DFT results

Crystal; Space group; Case; Theory; Remark; Result
wurtzite aluminium nitride; -; interstitial O (Oᵢ), charge -2, no free-carrier scattering, 1e20 defects/cm³; HSE06 (partly with r²SCAN force constants) + T-matrix and Boltzmann transport; "the same calculation in r2SCAN missed its lab check on dopants that give free carriers; the defect's scattering is probably a little low"; "average phonon-defect scattering rate at 2 THz 2.4 ns⁻¹; average phonon-defect scattering rate at 3 THz 18 ns⁻¹; average phonon-defect scattering rate at 4 THz 110 ns⁻¹; average phonon-defect scattering rate at 6 THz 190 ns⁻¹; average phonon-defect scattering rate at 8 THz 150 ns⁻¹; average phonon-defect scattering rate at 12 THz 140 ns⁻¹"
H migration (outward) at NiSi₂(111) (Si termination); -; the most weakly bound atom of an adsorbed layer of 9.8 H atoms/nm² (5 per cell), with the others left on the surface, from its most stable site 2.58 to 5.16 Å deep to that up to 2.58 Å deep, no tunneling; BEEF-vdW + harmonic transition-state theory on rescaled rev-vdW-DF2 geometries and vibrations; "not checked against measurements; almost no barrier, so only a formal rate"; "rate constant at 200 °C expressed as log₁₀(k/s⁻¹) 12.7; rate constant at 300 °C expressed as log₁₀(k/s⁻¹) 12.7; rate constant at 400 °C expressed as log₁₀(k/s⁻¹) 12.7"
an extra Zn atom in amorphous SiOₓ with x = 1.75; -; charge +2, mean over cells' lowest sites; DFT (r2SCAN); "this method missed its lab check; the glass is a bond-switching model"; distance from Zn to its nearest neighbor 1.94 angstrom
disordered RuO2 layer on Ru(0001), with 3.8 OH per nm² (a model of ruthenium's native oxide); -; "reaction Ru(tmm)(CO)3 → Ru(tmm)(CO)2* + CO* (and then CO leaves to the gas; Ru(tmm)(CO)3 = tricarbonyl(trimethylenemethane)ruthenium), 1.57 nm² cell, gas at 10 Pa"; transition-state theory on r²SCAN+rVV10; "this method missed its lab check on sticking probabilities; includes a change of the surface's moments; one patch of a glass that a learned potential made; the adsorbed molecule has a nearly broken bond"; "log10 of the attempt frequency for reaction from the adsorbed state in s⁻¹ at 250 °C 14.2; log10 of the forward rate constant from the adsorbed state (s⁻¹) at 250 °C 0.9"
ordered Hf₀.₅Zr₀.₅O₂; Pc; missing O atom (v_{O}), polar orthorhombic phase, Hf and Zr in alternate (001) planes, charge -1, spin 1/2, on the O site with 2 Hf and 2 Zr at a mean 2.19 Å, about C1 symmetry, nucleus: O with 2 Zr at 2.01 to 2.22 Å and 1 Hf at 2.08 Å, 2.22 Å from the atom with the most spin; hybrid DFT (HSE06); -; PAW-sphere p spin population of the atom 0.012 electrons
pyrrole adsorbed on amorphous SiO2 with 4.1 Si-CH3 per nm²; -; coverage 0.69 per nm², intact; r²SCAN+rVV10; one small patch, and a learned potential made the glass; "surface deformation energy 0.03 eV; deformation energy of the adsorbate 0.01 eV; interaction energy between the deformed adsorbate and the deformed surface -0.72 eV; nonlocal correlation contribution to the adsorption energy (dispersion) -0.38 eV"
Si(111), with one F on each top Si atom; -; etch step (*Si)3Si• + C2F6(g) → (*Si)3SiF + CF3(CF2)(g) (the dangling bond taking F from C2F6), 1.15 nm² cell; transition-state theory on RPBE//r²SCAN+rVV10; "r2SCAN+rVV10 missed its lab check on barriers; semilocal DFT tends to lower or remove radicals' barriers"; "log10 of the rate of passing over the activation barrier in s⁻¹ per available site, gas reactant at 1 Torr, 25 °C -14.7; log10 of the rate of passing over the activation barrier in s⁻¹ per available site, gas reactant at 1 Torr, 250 °C -7.3; log10 of the rate of passing over the activation barrier in s⁻¹ per available site, gas reactant at 1 Torr, 600 °C -3.1"
wurtzite Al₀.₇₅Sc₀.₂₅N with germanium substituted on 12.5% of cation sites and a compensating cation-vacancy concentration of 4.17% of cation sites; -; stress-free, one quasi-random Al28Sc12Ge6N48 cell; r²SCAN+rVV10; -; "average Bader charge of Al 2.50 e; average Bader charge of Ge 2.06 e; average Bader charge of Sc 1.90 e; average Bader charge of N -2.19 e"
HfO₂/Si(001) interface; -; "O atom (bonded to 2 Si at 1.62 to 1.70 Å with an angle of 165°; 1.7 Å from the defect's centre; 0.1 Å into the Si from the interface) at a Si dangling bond (backed by two Si and one O) (charge -1; 0.3 Å into the Si from the interface) in a stack"; HSE06 ΔSCF; "atoms' shifts narrowly missed their lab check; one small model of the interface; includes this model's interface dipole"; ΔBE(O 1s) vs. the interior mean of defect-free amorphous HfO₂ -0.26 eV
a-Al₃Zr; -; melt-quenched, atoms at rest; r²SCAN + Kubo-Greenwood on PBEsol geometries; "this method missed its lab check on glasses; a learned potential made the glass"; ρ_res 165 micro-ohm cm
gaseous Ti(OtBu)2; -; name: bis(tert-butoxo)titanium; ωB97M-V//ωB97X-D3(BJ); -; "Ti 4s character of the excess-electron orbital in the relaxed anion 59 %; Ti 3d character of the excess-electron orbital in the relaxed anion 32 %; proportion of the additional electron's orbital in the relaxed negative ion not described by the free atoms' occupied shells 6 %; root-mean-square orbital radius r_rms of the excess electron (relaxed anion) 2.4 angstrom"
amorphous Al2O3 with 7.2 OH per nm²; -; "MoO2Cl2 adsorbed on a full inhibitor layer of butyltrihydroxysilane (bound by Si(nBu)(OH)3 + OH* → SiC4H11O3* + H2O; 3.6 per nm²), less one molecule per cell,, 1.11 nm² cell, gas at 10 Pa"; transition-state theory on r²SCAN+rVV10; "not checked against measurements; one patch of a glass that a learned potential made; the reference layer relaxed to a lower form; the slab has a lower form; with estimated vibrations"; base-10 logarithm of the equilibrium fractional coverage of the intact adsorbate at 400 °C, without reactions -7.1